| crystal | symmetry | system | functional | remark | result |
|---|---|---|---|---|---|
| OH-terminated α-cristobalite SiO₂(101) bearing 4.9 single Si–OH groups per square nanometer | - | C atom (in C9H23Al2O2; bonded to 3 H and C; one of 4 alike) of the adsorbed product of the step O-SiMe3* + [AlMe2(OiPr)]2 → O-Al2Me3(OiPr)2* + SiMe4 (earlier: SiMe3(NMe2) binds at O-H and loses NMe2 as HNMe2), coverage 0.61 per nm² | HSE06 ΔSCF on r²SCAN+rVV10 geometries | not checked against measurements; the product may have lower forms | core-level C 1s binding-energy shift (relative to C bonded to 3 H and C in gaseous [AlMe2(OiPr)]2) -0.30 eV |
| clean monoclinic HfO₂(-111) surface | - | one impact of a neutral 5 eV O atom, incident along the normal, aimed at a point 0.1 Å from the highest Hf atom, on a line that passes 1.69 Å from O at the top and 0.10 Å from Hf 0.9 Å below the top, slab at 0 K | PBEsol molecular dynamics | not checked against measurements; one trajectory, not a mean | maximum O penetration depth (measured from the highest target atom, negative above it) -0.59 angstrom; greatest recoil energy of any of the slab's atoms 1.73 eV |
| bare W(110) | - | reaction Mo(CO)6 → Mo(CO)5* + CO* at a full inhibitor layer of trimethylamine (bound by NMe3 → C3H8N* + ½ H2; 3.4 per nm²), 1.48 nm² cell | rev-vdW-DF2//r²SCAN+rVV10 | not checked against measurements; other bonds change too; the inhibitors move aside, over an unknown barrier; the top may be a constrained point on the way into the layer | saddle-point energy relative to the isolated reactants 0.55 eV; ΔE_TS, inhibited minus uninhibited surface, each at its best site 5.39 eV |
| O vacancy near the interface of Al₂O₃ on cation-terminated In₀.₅Ga₀.₅As(001) | - | 0.0 Å into the amorphous Al2O3 from interface 2, the lower cation-terminated (001) face of In0.5Ga0.5As against Al2O3, at a site bonded to 1 Al + 1 Ga + 1 In | TASK | one site in one model; shallow levels aren't counted; a lower structure may be missing | stable charge state for E_F from E_V to E_C in In₀.₅Ga₀.₅As 2 e |
| gas-phase dissociative electron attachment e⁻ + GaCl2(OiPr) → GaCl2⁻ + OiPr | - | - | ωB97M-V//ωB97X-D3(BJ) | not checked against measurements | thermochemical reaction threshold ΔE(0 K) 0.58 eV |
| amorphous InGaZnO4 | - | O atom (bonded to 1 In, 1 Ga and 1 Zn; to 1 In, 1 Ga and 2 Zn without the defect; 2.77 Å from the defect) at interstitial H (charge +1; as a hydroxyl; nearest metals Zn at 2.3 Å, Zn at 2.6 Å, Zn at 2.6 Å, Zn at 2.7 Å and Ga at 2.8 Å) | LAK on r²SCAN geometries | such values missed their lab check; a learned potential made the glass | ¹⁷O QCC (C_Q) 3.81 MHz |
| gas-phase dissociative ionization e⁻ + SnCl3(acac) → SnCl2(acac) + Cl⁺ + 2 e⁻ | - | acac: acetylacetonato | PBE0-D3(BJ)//ωB97X-D3(BJ) | not checked against measurements | thermochemical reaction threshold ΔE(0 K) 16.39 eV |
| amorphous In-Ga-Zn oxide (In:Ga:Zn = 1:2:1) | - | O atom (bonded to 1 In, 2 Ga and 1 Zn; 2.72 Å from the defect) at interstitial H (charge +1; as a hydroxyl; nearest metals Ga at 2.5 Å, In at 2.7 Å, Zn at 2.7 Å, In at 2.9 Å and Ga at 2.9 Å) | HSE06 on r²SCAN geometries | such values missed their lab check; a learned potential made the glass | ¹⁷O QCC (C_Q) 4.72 MHz |
| gas-phase dissociative electron attachment e⁻ + Ru(Me-amd) → Ru⁻ + Me-amd | - | Me-amd: N,N'-dimethylacetamidinato | ωB97M-V//ωB97X-D3(BJ) | not checked against measurements; a ground state's spin is unsure; an atom's spin-orbit lowering may be too small | thermochemical reaction threshold ΔE(0 K) 2.03 eV |
| tantalum nitride (TaN) | P-6m2, #187 | freestanding [10-10]-oriented nanowire, 1.23 nm in diameter,, 56 atoms per repeat, as Ta28N28 | RPBE on rescaled r²SCAN geometries | not checked against measurements | energy ΔE above the bulk crystalline phase (T = 0 K) 0.641 eV per atom; excess energy per unit nominal surface area at 0 K 2.88 J m⁻² |
| elementary step SiH₂N(CH₃)₂* + * → SiHN(CH₃)₂* + H* on Mo(111) | - | - | optB88-vdW//rev-vdW-DF2 | not checked against measurements | energy of reaction with all species adsorbed separately -0.18 eV |
| AuSb2 | Pa-3 | r2SCAN structure | r²SCAN + SOC + Boltzmann transport with a constant mean free path | the same calculation in r2SCAN missed its lab check | ordinary R_H at 295 K (low-field limit, negative if electron-like) -1.43 ×10⁻¹⁰ m³/C |
| polar o-Hf₀.₅Zr₀.₅O₂ with 18.8% of the cations replaced by Y and 4.69% of the O sites left vacant as compensation | - | stress-free, one quasi-random Hf13Zr13Y6O61 cell, single domain, axis 1 the long one and 3 along the polarization as counted from fluorite | r²SCAN | not checked against measurements; the polar phase is strongly distorted; a more distorted form of the stress-free polar phase is lower | elastic stiffness C44 70 GPa; elastic stiffness C55 61 GPa; elastic stiffness C66 85 GPa |
| atomic Cl adsorbed on Si-terminated tetragonal MoSi2(112) precovered with 7.3 N per nm² | - | 1.24 nm² cell | RPBE//rev-vdW-DF2 | the same calculation in rev-vdW-DF2 missed its lab check on clean surfaces; the surface itself rearranges; the layer has a lower arrangement that the search missed; may include a further rebuilding of the surface | ΔE_ads (negative for stable adsorption) -3.40 eV; adsorption energy penalty vs. the clean surface (positive = weaker binding) 0.05 eV |
| amorphous In-Zn-O (In:Zn = 5:1) containing one interstitial O₂ molecule | - | at a site beside a void where it rests at charge 0 as a triplet O2 molecule, with O bonded to no metal, and O bonded to In at 2.46 Å | HSE | a learned potential made the glass; not checked against measurements, and a related check on crystals missed; one site in one model | E_CBM - E(0/2−) 0.25 eV; E_CBM - E(0/−) 0.53 eV; E_CBM - E(−/2−) -0.04 eV |
| bare Ru(0001) slab | - | surface Ru atom (bonded to 9 Ru, and to O of the adsorbate; level with the adsorbate-free surface's top heavy atom; one of 5 alike) beside reacted MeSO3H (split into CH3O2S (on Ru) and OH (on Ru)), coverage 0.99 per nm² | r²SCAN ΔSCF on r²SCAN+rVV10 geometries | its lab check passed, but had no case like this; other products may be lower | Ru 3d5/2 BE (vs. E_F, one-point calibration to experiment) 279.79 eV; binding energy offset of the ruthenium 3d5/2 photoemission peak from the substrate's own peak -0.21 eV; Ru 3d5/2 initial-state shift vs. the substrate line -0.14 eV; Ru 3d5/2 XPS shift due to final-state effects, measured from the substrate's own peak -0.07 eV |
| the gas-phase ion-pair formation e⁻ + Cd(OH)2 → Cd(OH)⁺ + OH⁻ + e⁻ | - | - | PBE0-D3(BJ)//ωB97X-D3(BJ) | not checked against measurements | thermochemical reaction threshold ΔE(0 K) 10.14 eV |
| calcium nickel germanide (CaNiGe₂) | Cmcm, #63 | r2SCAN structure, axes c < a < b | HSE | - | ballistic-limit conductance per cross-sectional area, current crossing the (111) plane 0.571 ×10¹⁵ S/m² |
| I2 stacking fault on (0001) in a random wurtzite Ga0.833In0.167N alloy | - | without segregation | HSE06 on r²SCAN geometries | the same calculation in r2SCAN missed its lab check | fault energy 78.3 mJ/m² |
| adsorbed SiI₃CH₂CHCH₂ on Ni/Si-terminated NiSi(111) | - | - | optB88-vdW//rev-vdW-DF2 | the same calculation in rev-vdW-DF2 missed its lab check | ΔE_ads (negative for stable adsorption) -2.00 eV; formation energy referenced to gas-phase CH₄, SiH₄, HI and H₂ -1.29 eV |
| ZB GaAs | - | Mo at an interstitial site, neutral | GGA-PBEsol | from a small supercell, whose images affect the defect strongly; the force constants are rough | isotropic on-site force constant of Mo 10.2 eV/Å² |
| Ge–Ge bond rupture on H₂O attack in aqueous medium (germanium represented by the cluster Ge(GeH₃)(OH)₂–GeH₃) | - | 3 further explicit waters, in pure water, associative path | ωB97M-V/C-PCM//B3LYP-D4 | this method missed its lab check; in ωB97M-V/SMD it lies below a neighboring minimum, so is no barrier from that side | Gibbs energy of activation for TS1 measured from the separated reactants (Ge-O formation and H transfer, 25 °C) 98.9 kJ/mol; Gibbs free energy of TS3 (2 H transfers) relative to the separated reactants at 25 °C 134.3 kJ/mol |
| Sn at the Cu/TaN coincidence phase boundary, (111) plane of Cu against the N-terminated (0001) plane of WC-type TaN | - | one solute atom per 0.66 nm², matched at 4:3 surface cells, rotated by 30°, TaN strained by -0.6% and -0.6% | RPBE | the same calculation in r2SCAN missed its lab check; an idealized interface, with no sites tried inside the TaN; the fracture surfaces are metastable | free-surface minus interface segregation energy per solute atom (Rice-Wang, negative = embrittling), with the solute on the Cu fracture surface -1.15 eV |
| fluorinated α-Al2O3(0001), with 15.3 bridging F per nm² | - | etch step *AlF3 + *O + HF(g) + H2O(g) → *AlF3-F + *O-H + H2O(g) (HF splitting its H-F bond over AlF3 and O, with H2O as the proton's relay), 1.37 nm² cell | r²SCAN+rVV10 | not checked against measurements | combined adsorption energy E_ads of both molecules in the pre-reaction complex (negative if favourable) -0.75 eV |
| SiF₃CH₃* decomposition to CH₃* + SiF₃* on an Si-terminated PtSi(011) slab with axes labelled so that b < a < c | - | - | r²SCAN+rVV10//rev-vdW-DF2 | not checked against measurements | energy of reaction with all species adsorbed separately -1.34 eV |
| diamond (C) | - | N at an interstitial site, charge 0, spin 1/2, about C2v symmetry, nucleus: C with 4 C at 1.56 to 1.60 Å, 2.54 Å from the atom with the most spin, mean of 2 alike | HSE | - | ¹³C isotropic hyperfine parameter a_iso 9.11 MHz; dipolar ¹³C hyperfine coupling constant T (A∥ = a_iso + 2T) 0.99 MHz; ∫(ρ↑ − ρ↓) dV over the atom's Voronoi cell 0.008 electrons; local s-channel spin population (PAW-sphere projection) 0.001 electrons |
| F-covered Al(111) at a coverage of 14.5 F atoms/nm², starting from the clean surface | - | removal of one surface atom as AlF(g), 0.83 nm² cell | RPBE//r²SCAN+rVV10 | not checked against measurements; a rebuilt layer, which a real surface needn't reach; an upper bound | ΔE_rem (minimum over sites found, any ligands supplied by the surface) 1.58 eV |
| SiO2 on Si(001) under 1.5% biaxial tension | - | Si atom (bonded to 1 H at 1.47 Å, 2 O at 1.62 to 1.75 Å and 1 Si at 2.32 Å; bonded to the added H; 0.2 Å into the Si from the interface) at interstitial H (charge +1; 0.4 Å into the amorphous SiO2 from the interface) in a stack | HSE06 ΔSCF | atoms' shifts narrowly missed their lab check; one small model of the interface; includes a wider rearrangement of the stack; the frozen core made Si's shifts 12% too large in test molecules | binding-energy shift of the Si 2p photoemission line from its mean position in the defect-free Si interior 2.75 eV |
| monoclinic ZrO₂ of space group P21/c doped with Y (6.25% of cation sites) and Ge (3.12% of cation sites), compensated by vacancies on 1.56% of O sites | - | stress-free, one quasi-random Zr29Y2GeO63 cell | r²SCAN+rVV10 | - | lattice parameter β of the monoclinic cell 99.4 °; average volume per cation 35.40 Å^3 |
| clean GaAs(110) | - | reaction Mg (adatom) + Ga (top layer) → Mg (top layer) + Ga (adatom) (an adatom's exchange into the top layer), 1.35 nm² cell | RPBE//r²SCAN+rVV10 | not checked against measurements | reaction energy ΔE 0.14 eV; reaction energy to the product, at the best site found -0.35 eV |
| BH₂OC(CF₃)(CHC(CF₃)(O)) adsorbed on the Ir(211) surface | - | - | optB88-vdW//rev-vdW-DF2 | the same calculation in rev-vdW-DF2 missed its lab check; a bond is so stretched that an adsorbate may be little more than its pieces; some starts fell apart, so it may be short-lived | ΔE_ads (negative for stable adsorption) -2.73 eV; E_form relative to BH₃, H₂O, CH₄, HF and H₂ gases 5.24 eV |
| amorphous In-Zn-O with In:Zn = 1:1 | - | O atom (bonded to 2 In and 1 Zn; 3.70 Å from the defect) at interstitial H (charge -1; as H on metal; nearest metals Zn at 1.7 Å, Zn at 1.8 Å, In at 2.8 Å, Zn at 2.9 Å and Zn at 3.1 Å) | LAK on r²SCAN geometries | such values missed their lab check; a learned potential made the glass; usually not the lowest form at this charge | ¹⁷O QCC (C_Q) 4.30 MHz |